crystal & symmetry & method & remark & density [g/cm³] \\
\hline
Mg$_{4}$Au & I4/m, No. 87 & r²SCAN & elastically unstable & 4.82 \\
Ti$_{6}$VSb & Amm2, No. 38 & r²SCAN & - & 5.45 \\
Pd$_{2}$NiAl & I4/mmm, No. 139 & r²SCAN & - & 9.26 \\
Sc$_{2}$MgIr & P4/mmm, No. 123 & r²SCAN & elastically unstable & 6.39 \\